Computed values

We ran r2SCAN meta-GGA on Zn₃SeS₂ (space group Cc) and found that its shear modulus G is 34 GPa and its elastic modulus (E) is 88 GPa. We ran DFT (PBEsol) on beta-ZrSi (space group Cmcm) and found that its shear modulus G is 99 GPa and its elastic modulus (E) is 245 GPa. We ran r2SCAN meta-GGA on AlGa₃Ni₉Tc₃ (space group P4/mmm) and found that its shear modulus G is 74 GPa and its elastic modulus (E) is 198 GPa. When Bi₃LuPr₂ (space group P3̄m1) is calculated with r2SCAN+rVV10, the shear modulus G is 35 GPa and the elastic modulus (E) is 87 GPa. We ran r2SCAN+rVV10 on ZnMgO₂ (space group R3̄m) and found that its shear modulus G is 96 GPa and its elastic modulus (E) is 244 GPa. When GdMgPd (space group P-62m) is calculated with r2SCAN meta-GGA, the shear modulus G is 23 GPa and the elastic modulus (E) is 62 GPa. We ran r2SCAN meta-GGA on CdHg₃Se₄ (space group Pmn2₁) and found that its shear modulus G is 14 GPa and its elastic modulus (E) is 37 GPa. When Zr₅Si₂Te₂ (space group Cmce) is calculated with r2SCAN meta-GGA, the shear modulus G is 63 GPa and the elastic modulus (E) is 159 GPa. We ran r2SCAN+U on MoY₃O₆ (space group R3̄) and found that its shear modulus G is 61 GPa and its elastic modulus (E) is 162 GPa. When Zr5Rh3 (space group P63/mcm) is calculated with r2SCAN meta-GGA, the shear modulus G is 34 GPa and the elastic modulus (E) is 94 GPa. When MoTa₂O₆ (space group P3̄1m) is calculated with r2SCAN+U, the shear modulus G is 93 GPa and the elastic modulus (E) is 241 GPa. When VNi4Zn3 (space group P4/mmm) is calculated with r2SCAN meta-GGA, the shear modulus G is 77 GPa and the elastic modulus (E) is 202 GPa. We ran r2SCAN+rVV10 on SnIn₅Sb₃Te (space group P1) and found that its shear modulus G is 20 GPa and its elastic modulus (E) is 52 GPa. We ran r2SCAN meta-GGA on Pd₇Fe (space group Fm3̄m) and found that its shear modulus G is 62 GPa and its elastic modulus (E) is 167 GPa. We ran r2SCAN+rVV10 on NbSe (space group P6̄m2) and found that its shear modulus G is 88 GPa and its elastic modulus (E) is 224 GPa. We ran r2SCAN meta-GGA on Y₄O₄S₃ (space group Amm2) and found that its shear modulus G is 50 GPa and its elastic modulus (E) is 128 GPa. We ran r2SCAN+rVV10 on Tm₂BaSe₄ (space group Pnma) and found that its shear modulus G is 33 GPa and its elastic modulus (E) is 84 GPa. When Ni₂SiO₄ olivine is calculated with r2SCAN+U, the shear modulus G is 81 GPa and the elastic modulus (E) is 208 GPa. Experimentally, it has a shear modulus of 80.7 GPa (olivine, single crystal, 298 K, Hill average of single-crystal constants, Brillouin scattering). We ran r2SCAN meta-GGA on Sr₃Si₂As₄ (space group C2/c) and found that its shear modulus G is 32 GPa and its elastic modulus (E) is 78 GPa. When Ni6AlTe2 (space group I4mm) is calculated with r2SCAN meta-GGA, the shear modulus G is 54 GPa and the elastic modulus (E) is 141 GPa. We ran r2SCAN meta-GGA on mullite-type Mn₂YO₅ and found that its shear modulus G is 92 GPa and its elastic modulus (E) is 236 GPa. We ran r2SCAN meta-GGA on Pd₃LiSi₂ (space group Imm2) and found that its shear modulus G is 49 GPa and its elastic modulus (E) is 130 GPa. We ran r2SCAN meta-GGA on MoFe₂O₄ (space group Cm) and found that its shear modulus G is 49 GPa and its elastic modulus (E) is 135 GPa. When Sc₂YO₄ (space group Pm) is calculated with r2SCAN meta-GGA, the shear modulus G is 95 GPa and the elastic modulus (E) is 240 GPa.